{"formula": "SrTc2P2", "sg": "I4/mmm", "xc": "anisotropic Eliashberg theory in PBEsol", "T_c obtained by solving the anisotropic Eliashberg equations [K]": 3.6}
{"formula": "MgHfBi", "sg": "I4/mmm, no. 139", "xc": "anisotropic Eliashberg theory in PBEsol", "T_c obtained by solving the anisotropic Eliashberg equations [K]": 0.0}
{"formula": "AcTc2Si2", "sg": "I4/mmm, no. 139", "xc": "anisotropic Eliashberg theory in PBEsol", "T_c obtained by solving the anisotropic Eliashberg equations [K]": 3.3}
{"formula": "MoReRh2", "sg": "P4/mmm", "xc": "anisotropic Eliashberg theory in PBEsol", "T_c obtained by solving the anisotropic Eliashberg equations [K]": 4.6}
{"formula": "ThSnPo", "sg": "I4/mmm, no. 139", "xc": "anisotropic Eliashberg theory in PBEsol", "T_c obtained by solving the anisotropic Eliashberg equations [K]": 0.0}
{"formula": "SrCd2", "sg": "P6_3/mmc, no. 194", "xc": "anisotropic Eliashberg theory in PBEsol", "T_c obtained by solving the anisotropic Eliashberg equations [K]": 0.2}
{"formula": "NbS", "sg": "I4_1md, no. 109", "xc": "anisotropic Eliashberg theory in PBEsol", "T_c obtained by solving the anisotropic Eliashberg equations [K]": 6.3}
{"formula": "1T-PdSe2", "sg": "P-3m1, no. 164", "xc": "anisotropic Eliashberg theory in PBEsol", "T_c obtained by solving the anisotropic Eliashberg equations [K]": 0.4}
{"formula": "Ni2PtIn5", "sg": "R-3m", "xc": "anisotropic Eliashberg theory in PBEsol", "T_c obtained by solving the anisotropic Eliashberg equations [K]": 0.0}
{"formula": "La2Au", "sg": "Cmc2_1, no. 36", "xc": "anisotropic Eliashberg theory in PBEsol", "T_c obtained by solving the anisotropic Eliashberg equations [K]": 1.6}
{"formula": "LaCoSi3", "sg": "I4mm, no. 107", "xc": "anisotropic Eliashberg theory in PBEsol", "T_c obtained by solving the anisotropic Eliashberg equations [K]": 0.3}
{"formula": "B2 YAg", "xc": "anisotropic Eliashberg theory in PBEsol", "T_c obtained by solving the anisotropic Eliashberg equations [K]": 0.0, "observed": "superconducting temperature = 0.33 K (B2 (CsCl type))"}
{"formula": "RhInSn", "sg": "F-43m", "xc": "anisotropic Eliashberg theory in PBEsol", "T_c obtained by solving the anisotropic Eliashberg equations [K]": 1.2}
{"formula": "TlInPb2", "sg": "R-3m, no. 166", "xc": "anisotropic Eliashberg theory in PBEsol", "T_c obtained by solving the anisotropic Eliashberg equations [K]": 3.5}
{"formula": "Na2Pb5Sn", "sg": "P4/mmm", "xc": "anisotropic Eliashberg theory in PBEsol", "T_c obtained by solving the anisotropic Eliashberg equations [K]": 4.8}
{"formula": "ZrGa", "sg": "I4_1/amd, no. 141", "xc": "anisotropic Eliashberg theory in PBEsol", "T_c obtained by solving the anisotropic Eliashberg equations [K]": 0.0}
{"formula": "HgSn7", "sg": "P6/mmm", "xc": "anisotropic Eliashberg theory in PBEsol", "T_c obtained by solving the anisotropic Eliashberg equations [K]": 3.7}
{"formula": "Lu2Mg2Ru", "sg": "I4/mmm", "xc": "anisotropic Eliashberg theory in PBEsol", "T_c obtained by solving the anisotropic Eliashberg equations [K]": 0.0}
{"formula": "HfZnAl", "sg": "Imma, no. 74", "xc": "anisotropic Eliashberg theory in PBEsol", "T_c obtained by solving the anisotropic Eliashberg equations [K]": 0.0}
{"formula": "Li2CuAl", "sg": "R-3m, no. 166", "xc": "anisotropic Eliashberg theory in PBEsol", "T_c obtained by solving the anisotropic Eliashberg equations [K]": 0.0}
{"formula": "ThRhP", "sg": "I41md", "xc": "anisotropic Eliashberg theory in PBEsol", "T_c obtained by solving the anisotropic Eliashberg equations [K]": 4.9}
{"formula": "SrMg", "sg": "Pm-3m, no. 221", "xc": "anisotropic Eliashberg theory in PBEsol", "T_c obtained by solving the anisotropic Eliashberg equations [K]": 0.0}
{"formula": "ScPtZn", "sg": "Cmcm", "xc": "anisotropic Eliashberg theory in PBEsol", "T_c obtained by solving the anisotropic Eliashberg equations [K]": 0.0}
{"formula": "Ti3Ta2Sb", "sg": "P4/mmm, no. 123", "xc": "anisotropic Eliashberg theory in PBEsol", "T_c obtained by solving the anisotropic Eliashberg equations [K]": 5.0}